optB88-vdW//rev-vdW-DF2 predicts that SiF4 on the (100) surface of iridium (remark: the same calculation in rev-vdW-DF2 missed its lab check) has an E_ads (negative if bound) of -0.29 eV and an E_form (ref. HF(g), SiH4(g), H2(g)) of -5.65 eV.
r2SCAN+rVV10//rev-vdW-DF2 predicts that TiCpCl3 adsorbed on Al-terminated γ-TiAl(110) precovered with 7.3 CH3 per nm² (1.37 nm² cell) (remark: the same calculation in rev-vdW-DF2 missed its lab check on clean surfaces; the surface itself rearranges; the energy of spin polarization is rev-vdW-DF2's; the layer rearranges into a lower form than its reference; the slab's lower magnetic state isn't used) has an E_ads (negative if bound) of -0.94 eV and a coverage-induced change in adsorption energy from the clean surface (positive if weaker) of -0.04 eV.
r2SCAN+rVV10 predicts that adsorption of CO on fluorinated wurtzite ZnO(0001) carrying 5.6 bridging F per square nanometre (intact molecule, surface coverage 0.92 nm^-2) (remark: not checked against measurements; the slab has an unscreened polarization field) has an adsorption energy E_ads (negative = exothermic) of -0.52 eV.
rev-vdW-DF2//r2SCAN+rVV10 predicts that ZrCp(NMe2)3 adsorbed on fluorinated monoclinic ZrO2(-111), with 18.0 F per nm² (intact molecule, surface coverage 0.75 nm^-2) (remark: not checked against measurements; the surface is metastable, as it has a lower form; a bond of the surface opens) has an adsorption energy E_ads (negative = exothermic) of -0.95 eV.
rev-vdW-DF2 gives atomic Cl adsorbed on Si-terminated Mo3Si(110) precovered with 5.9 Si per nm² (1.35 nm² surface supercell) (remark: this method missed its lab check on clean surfaces) an E_ads (negative if bound) of -2.92 eV and a coverage-induced change in adsorption energy from the clean surface (positive if weaker) of 0.43 eV.
rev-vdW-DF2//r2SCAN+rVV10 gives EtSH adsorbed on fluorinated α-Al2O3(1-102), with 8.2 terminal F and 8.2 bridging F per nm² (intact molecule, surface coverage 0.82 nm^-2) (remark: not checked against measurements; the surface is metastable, as it has a lower form; a bond of the surface opens) an adsorption energy E_ads (negative = exothermic) of -0.70 eV.
rev-vdW-DF2 gives adsorbed RuCl2(CO)3 on the aluminum-terminated (100) surface of RuAl already bearing 5.6 CH3 per square nanometer (1.07 nm² surface supercell) (remark: this method missed its lab check on clean surfaces; the layer rearranges into a higher form than its reference, and a lower one may exist) an E_ads (negative if bound) of -2.73 eV.
rev-vdW-DF2//r2SCAN+rVV10 gives SiMe4 adsorbed on bare monoclinic HfO2(001) (intact molecule, surface coverage 0.95 nm^-2) (remark: not checked against measurements; the surface is metastable, as it has a lower form) an adsorption energy E_ads (negative = exothermic) of -0.48 eV.
r2SCAN+rVV10//rev-vdW-DF2 gives CH2CHCCH on the (100) surface of rhodium (remark: the same calculation in rev-vdW-DF2 missed its lab check) an E_ads (negative if bound) of -4.63 eV and an E_f (vs. CH4(g), H2(g)) of 3.00 eV.
ωB97M-V//r2SCAN+rVV10 predicts that SiMe2(NMe2)2 adsorbed on bare β-Si3N4(0001) (intact molecule, surface coverage 0.67 nm^-2) (remark: not checked against measurements; the surface is metastable, as it has a lower form; at best metastable, as a reacted form is lower in r2SCAN+rVV10) has an adsorption energy E_ads (negative = exothermic) of -3.79 eV.
RPBE//rev-vdW-DF2 gives CH3 adsorbed on Si-terminated C54-TiSi2(111) precovered with 1.7 C6H6 per nm² (1.82 nm² cell) (remark: the same calculation in rev-vdW-DF2 missed its lab check on clean surfaces) an E_ads (negative if bound) of -1.73 eV.
r2SCAN+rVV10 predicts that ZrCp(NMe2)3 adsorbed on hydroxylated rutile SnO2(110), with 4.7 terminal OH and 4.7 bridging OH per nm² (intact molecule, surface coverage 0.78 nm^-2) (remark: not checked against measurements; the gap nearly closes, so it's sensitive to the cell and method; depends on the slab's thickness; at best metastable, as a reacted form is lower in r2SCAN+rVV10) has an adsorption energy E_ads (negative = exothermic) of -0.97 eV.
r2SCAN+rVV10 predicts that PH3/AlN(10-10)-(OH,H) with one OH on every top Al and one H on every top N (intact molecule, surface coverage 1.08 nm^-2) (remark: not checked against measurements; the surface is metastable, as it has a lower form) has an adsorption energy E_ads (negative = exothermic) of -0.31 eV.
rev-vdW-DF2 gives Si2H6 adsorbed on Si-terminated tetragonal MoSi2(112) precovered with 6.5 Br per nm² (1.24 nm² cell) (remark: this method missed its lab check on clean surfaces; the surface itself rearranges; the layer has a lower arrangement that the search missed) an E_ads (negative if bound) of -0.35 eV and a coverage-induced change in adsorption energy from the clean surface (positive if weaker) of 0.04 eV.
HSE06-D3//r2SCAN+rVV10 predicts that SiHCl3 adsorbed on a free monolayer of WS2 (coverage 0.72 per nm², intact) (remark: not checked against measurements) has an adsorption energy E_ads (negative = exothermic) of -0.62 eV.
RPBE//rev-vdW-DF2 gives AlH2(CH3) on Al-terminated D0₂₃-ZrAl3(110) (remark: the same calculation in rev-vdW-DF2 missed its lab check) an E_ads (negative if bound) of -1.76 eV and a ΔEf (vs. Al(s), CH4(g), H2(g)) of -0.21 eV.
rev-vdW-DF2 gives I atom adsorbed on Ru(0001) at an I precoverage of 4.9 nm⁻² (1.02 nm² surface supercell) (remark: this method missed its lab check on clean surfaces) an E_ads (negative if bound) of -2.66 eV and a coverage-induced change in adsorption energy from the clean surface (positive if weaker) of 1.04 eV.
r2SCAN+rVV10//rev-vdW-DF2 gives AlI3 adsorbed on Al/Ni-terminated NiAl(110) precovered with 3.2 PF3 per nm² (0.94 nm² cell) (remark: the same calculation in rev-vdW-DF2 missed its lab check on clean surfaces; it may split as it lands) an E_ads (negative if bound) of -1.65 eV and a coverage-induced change in adsorption energy from the clean surface (positive if weaker) of 0.57 eV.
r2SCAN+rVV10 predicts that MgCp2 adsorbed on fluorinated bixbyite Y2O3(111), with 3.1 bridging F per nm² (coverage 0.52 per nm², intact) (remark: not checked against measurements; partly dissociated, with a bond stretched by over 18%) has an adsorption energy E_ads (negative = exothermic) of -2.05 eV.
rev-vdW-DF2 predicts that SiH2I2 on Si-terminated NbSi2(10-12) with 6.5 Br atoms per nm² preadsorbed (1.53 nm² surface supercell) (remark: this method missed its lab check on clean surfaces; the surface itself rearranges) has an E_ads (negative if bound) of -0.46 eV.
rev-vdW-DF2//r2SCAN+rVV10 predicts that W(NtBu)2(NMe2)2 adsorbed on fluorinated bixbyite In2O3(111), with 3.4 bridging F per nm² (coverage 0.56 per nm², intact) (remark: not checked against measurements; a bond of the surface opens) has an adsorption energy E_ads (negative = exothermic) of -1.66 eV.
optB88-vdW//rev-vdW-DF2 gives adsorbed [Co(acac)3] on the (0001) surface of cobalt (acac: acetylacetonate) (remark: the same calculation in rev-vdW-DF2 missed its lab check) an E_ads (negative if bound) of -2.55 eV and an energy of formation from Co(s), CH4(g), H2O(g) and H2(g) of 12.76 eV.
r2SCAN+rVV10//rev-vdW-DF2 gives Mo((CH3)3CN)2(N(CH3)2)2 adsorbed on Mo(321) precovered with 1.8 (CH3)3CN per nm² (1.67 nm² surface supercell) (remark: the same calculation in rev-vdW-DF2 missed its lab check on clean surfaces; it may split as it lands) an E_ads (negative if bound) of -4.21 eV.
optB88-vdW//rev-vdW-DF2 predicts that HF adsorbed on η2-CuAl(001) terminated by Al and Cu (axes b < c < a) (remark: the same calculation in rev-vdW-DF2 missed its lab check) has an E_ads (negative if bound) of -0.42 eV.